Calculated properties

| Formula | Space group | System | Theory | Remark | Result |
|---|---|---|---|---|---|
| Co₂PdPt | P4/mmm | uniaxial strain ε = -0.5% along [001] | DFT-HSE06 | - | density of states within about 0.2 eV of the Fermi level 0.452 states/eV per atom; spin polarisation near the Fermi level -53.60 %; largest spin moment on one atom 2.380 μB |
| MoNbW₅ | Cm | +3% isotropic strain within the (001) plane | mBEEF | - | density of states within about 0.2 eV of the Fermi level 0.416 states/eV per atom |
| CoIr₂Mo | Cmcm | +1.5% isotropic strain within the (001) plane | LAK | - | density of states within about 0.2 eV of the Fermi level 0.849 states/eV per atom |
| Al5N2PAs2 | Imm2 | - | AM05 | - | density of states within about 0.2 eV of the Fermi level 0.038 states/eV per atom |
| PdPt₇ | Fm-3m | +2.25% biaxial strain in (001), no Poisson relaxation | TM | - | density of states within about 0.2 eV of the Fermi level 1.965 states/eV per atom; energy relative to the unstrained cell 26.03 meV/atom; mean in-plane stress, positive in tension 11.44 GPa |
| C₂InMgZr₄ | P-6m2 | - | DFT-PBEsol | - | density of states within about 0.2 eV of the Fermi level 0.608 states/eV per atom |
| rock-salt vanadium(III) nitride | Fm-3m | under 12 GPa pressure | GW (G0W0 from PBEsol) | - | density of states within about 0.2 eV of the Fermi level 0.807 states/eV per atom; mean Fermi velocity 4.542 10⁵ m/s |
| Ba₂CuO₃ | Immm | uniaxial strain ε = -2.4% along [010] | DFT-PBEsol | - | density of states within about 0.2 eV of the Fermi level 0.118 states/eV per atom; energy relative to the unstrained cell 4.018 meV/atom; uniaxial stress, positive in tension -3.136 GPa |
| CoLa₆Sn₂ | P-62m | -0.75% isotropic strain within the (0001) plane | DFT-PBEsol | - | density of states within about 0.2 eV of the Fermi level 1.273 states/eV per atom; energy relative to the unstrained cell 0.676 meV/atom; mean in-plane stress, positive in tension -0.568 GPa |
| Ru₄V₅W | P4/mmm | - | DFT (LDA) | - | density of states within about 0.2 eV of the Fermi level 1.258 states/eV per atom |
| Cl₃HfK | P6₃/mmc | - | SCAN | doubtful | density of states within about 0.2 eV of the Fermi level 0.342 states/eV per atom |
| Se₄Sn₃Te₂ | P3m1 | under 3 GPa pressure | r2SCAN+D3(BJ) | - | density of states within about 0.2 eV of the Fermi level 0.404 states/eV per atom |